Calculated properties

When Li4AgBr5 (I4/mmm, tetragonal) is calculated with vdW-DF-cx, the V/N is 21.2 Å³/atom. We ran MACE-MPA-0 (machine-learned potential) on Hf2CSi (Imm2, orthorhombic) and found that its E_f is -0.25 eV/atom.